Simulation summary

a TiAl3(112)/ferroelectric orthorhombic HfO2(210) junction was studied in r2SCAN+rVV10 (remark: this method failed a lab check: work of separation), where its work of separation equals 1.67 J/m².
Within r2SCAN+rVV10, a NiB(110)/MoN(10-11) junction, fit 3 is found to have a work of separation of 3.91 J/m², a shortest distance across of 2.01 Å and a contact potential of 0.607 eV.
a hexagonal GaN(10-10)/6H SiC(0001)B junction was studied in r2SCAN+rVV10, where its work of separation equals 3.13 J/m² and its shortest distance across equals 1.59 Å.
a ScAuSn(110)/TiO2(110) (P4_2/mnm) junction was studied in r2SCAN+rVV10, where its work of separation equals 1.72 J/m², its shortest distance across equals 1.94 Å and its interface dipole equals -0.650 eV.
Within r2SCAN+rVV10, an YCrO3(001)/Cu3TaS4(110) junction is found to have a work of separation of 1.34 J/m², a shortest distance across of 1.90 Å and an interface dipole of -0.433 eV.
Within r2SCAN+rVV10, a Mg(0001)/Ti2GaC(0001) junction is found to have a work of separation of 3.04 J/m², a shortest distance across of 3.07 Å and a contact potential of -0.972 eV.
a NbAs2(10-1)/PtSn2(110) junction was studied in r2SCAN+rVV10, where its work of separation equals 0.991 J/m², its shortest distance across equals 2.47 Å and its contact potential equals 0.681 eV.
I4/mcm Ba3SiO5(001) on I4/mmm Ba2HfS4(001) was studied in r2SCAN+rVV10, where its work of separation equals 0.790 J/m², its shortest distance across equals 2.40 Å and its interface dipole equals -1.51 eV.
Within r2SCAN+rVV10, a CdP2(110)/BiTaO4(010) junction, fit 2 is found to have a work of separation of 0.847 J/m², a shortest distance across of 2.21 Å and an interface dipole of 0.912 eV.
Within r2SCAN+rVV10, a PdCu3(110)/Ru2Si(010) junction is found to have a work of separation of 3.40 J/m², a shortest distance across of 2.38 Å and a contact potential of -0.438 eV.
Within r2SCAN+rVV10, a MgGeAs2(110)/CuInSe2(110) junction is found to have a work of separation of 1.30 J/m², a shortest distance across of 2.35 Å and an interface dipole of -0.136 eV.
Within r2SCAN+rVV10, a Pt3Ge2(001)/Li3P(10-10) junction (remark: this method failed a lab check: work of separation) is found to have a work of separation of 1.28 J/m².
an Al(111)/LaGaO3(110) junction, fit 3 was studied in r2SCAN+rVV10 (remark: this method failed a lab check: work of separation), where its work of separation equals 1.44 J/m².
Within r2SCAN+rVV10, a SrSiO3(11-1)/K2S(110) junction is found to have a work of separation of 0.698 J/m², a shortest distance across of 2.49 Å and an interface dipole of 0.968 eV.
Fm-3m NiSi2(110) on Pn-3m SiC2N4(110) was studied in r2SCAN+rVV10 (remark: this method failed a lab check: work of separation), where its work of separation equals 0.644 J/m².
an AlF3(01-12)/SrF2(111) junction was studied in r2SCAN+rVV10, where its work of separation equals 0.738 J/m², its shortest distance across equals 1.73 Å and its interface dipole equals 1.91 eV.
Within r2SCAN+rVV10, I4/mmm ZrAl3(001) on P213 FeSi(100) (remark: this method failed a lab check: work of separation) is found to have a work of separation of 3.56 J/m².
a NiAl(110)/BeO(10-10) junction was studied in r2SCAN+rVV10 (remark: this method failed a lab check: work of separation), where its work of separation equals 0.586 J/m².
an InF3(01-12)/Sb2AsS2(20-1) junction was studied in r2SCAN+rVV10, where its work of separation equals 0.272 J/m², its shortest distance across equals 2.54 Å and its interface dipole equals 1.03 eV.
a Ta2C(01-11)/WC(10-10) junction was studied in r2SCAN+rVV10, where its work of separation equals 4.57 J/m², its shortest distance across equals 2.07 Å and its contact potential equals -0.957 eV.
a Co2FeGa(100)/TiAl(110) junction was studied in r2SCAN+rVV10, where its work of separation equals 5.84 J/m², its shortest distance across equals 2.45 Å and its contact potential equals 0.0681 eV.
a hexagonal Si3N4(11-20)/cubic CuI(110) junction was studied in r2SCAN+rVV10, where its work of separation equals 0.927 J/m², its shortest distance across equals 1.92 Å and its interface dipole equals 2.61 eV.
a hexagonal BN(0001)/Tm2O2S(0001) junction was studied in r2SCAN+rVV10, where its work of separation equals 0.390 J/m², its shortest distance across equals 2.97 Å and its interface dipole equals -0.310 eV.
R3m Sb2TeSe2(0001) on Fd-3m ZnAl2S4(111) was studied in r2SCAN+rVV10, where its work of separation equals 0.600 J/m² and its shortest distance across equals 2.58 Å.
a SnS2(0001)/Y3TaO7(110) junction was studied in r2SCAN+rVV10, where its work of separation equals 0.499 J/m², its shortest distance across equals 2.91 Å and its interface dipole equals -0.0417 eV.
Within r2SCAN+rVV10, a Sr(0001)/PbF2(111) junction (remark: this method failed a lab check: work of separation) is found to have a work of separation of 1.05 J/m².
a NbB2(11-20)/Hf3AlN(021) junction was studied in r2SCAN+rVV10, where its work of separation equals 4.78 J/m², its shortest distance across equals 2.31 Å and its contact potential equals 0.461 eV.
a HoTe(100)/α-W(110) junction was studied in r2SCAN+rVV10, where its work of separation equals 2.41 J/m², its shortest distance across equals 2.73 Å and its contact potential equals -1.73 eV.
Within r2SCAN+rVV10, a GaSb(110)/CuGaSe2(101) junction is found to have a work of separation of 0.628 J/m², a shortest distance across of 2.46 Å and an interface dipole of -0.157 eV.
Within r2SCAN+rVV10, a PtS(100)/InN(0001)A junction is found to have a work of separation of 1.93 J/m², a shortest distance across of 1.60 Å and an interface dipole of 0.491 eV.
a PrMg(110)/MnIr(112) junction was studied in r2SCAN+rVV10, where its work of separation equals 3.50 J/m², its shortest distance across equals 2.79 Å and its contact potential equals -0.988 eV.
Within r2SCAN+rVV10, YF3(010) with an Ir(111) overlayer (remark: this method failed a lab check: a work of adhesion's change between two substrates) is found to have a work of separation of 0.410 J/m², a work of adhesion (at most twice the metal's surface energy) of 0.410 J/m² and a contact angle of 149 degrees.